With DFT-r2SCAN, we obtain for Rb₂MgHgBr₆ (space group P4/m, no. 83) a density ρ of 4.55 g/cm3, an energy relative to competing phases of 39 meV/atom and an energy of cohesion of 2.63 eV per atom.

With r²SCAN+rVV10, we obtain for CaMo₃N₆ (space group P6₃/mcm, no. 193) a net magnetic moment μ of 0.17 Bohr magnetons per atom.